First-principles data

Compound & System & Method & Remark & Result \\
\hline
an O vacancy with added N near the interface of SiO2 on Si0.75Ge0.25(001) strained to Si & 0.3 Å into the Si0.75Ge0.25 from interface 1 & DFT (r2SCAN) & one site in one model; not checked against measurements & passivation reaction energy (negative if exothermic) exchanging atoms with N2 molecules (Fermi level at mid-gap of Si0.75Ge0.25) -1.46 eV; passivation reaction energy (negative if exothermic) from NH3, releasing 3/2 H2 (Fermi level at mid-gap of Si0.75Ge0.25) -0.47 eV \\
an O vacancy with added N near the interface of amorphous Hf0.5Zr0.5O2 on amorphous SiO2 & 1.2 Å into the amorphous Hf0.5Zr0.5O2 from interface 1 & HISS & one site in one model; a nearby site is lower; a lower state of another sort isn't counted; a lower structure may be missing; not checked against measurements & passivation reaction energy (negative if exothermic) exchanging atoms with N2 molecules (Fermi level at mid-gap of amorphous Hf0.5Zr0.5O2) 1.18 eV; passivation reaction energy (negative if exothermic) from NH3, releasing 3/2 H2 (Fermi level at mid-gap of amorphous Hf0.5Zr0.5O2) 2.40 eV \\